Computed values

Compound  Space group  Case  Functional  Maximum local spin moment [μ_B]
(0001)-oriented hexagonal gadolinium chloride surface  -  6.1 Å film  revPBE  7.074
hexagonal ordered Ge1.5Si1.5N4  P-6, no. 174  substitutional Sb impurity at the Ge site, 1 in 6  r²SCAN+rVV10  0.204